Calculated properties

* Ti₂Ta₂Ru₅Al (space group Amm2), +2% uniaxial strain along [001]: r²SCAN longest distance from Ru to its first shell of neighbours 3.136 Å, mean transverse strain -0.568 %
* Mo3Ru3P2 (space group Pm), at 2 GPa: GGA-PBEsol longest distance from Ru to its first shell of neighbours 2.954 Å, change in volume -0.801 %
* RuPdNi₂Ge₄ (space group Pm), +1.5% biaxial strain in the (100) plane: GGA-PBE longest distance from Ru to its first shell of neighbours 2.581 Å, strain normal to the (100) plane -1.675 %
* marcasite-type RuP2 (space group Pnnm): GGA-PBEsol longest distance from Ru to its first shell of neighbours 2.362 Å
* RuCo₃NiSi₁₀ (space group Cm), +2% uniaxial strain along [010]: r²SCAN longest distance from Ru to its first shell of neighbours 2.436 Å, mean transverse strain -0.647 %
* RuCoSn₂ (space group P2₁), -1% biaxial strain in the (010) plane: GGA-PBE longest distance from Ru to its first shell of neighbours 3.216 Å, strain normal to the (010) plane 0.939 %
* Ru₇Co (space group Amm2): GGA-PBEsol longest distance from Ru to its first shell of neighbours 2.702 Å
* RuRh (space group C2), at 8 GPa: r²SCAN longest distance from Ru to its first shell of neighbours 2.690 Å, change in volume -2.381 %
* Ta₅NbRu₆ (space group C2/m), at 4 GPa: r²SCAN longest distance from Ru to its first shell of neighbours 3.218 Å, change in volume -1.500 %
* RuCuAl₁₂ (space group Amm2), at 2.5 GPa: GGA-PBEsol longest distance from Ru to its first shell of neighbours 2.627 Å, change in volume -2.337 %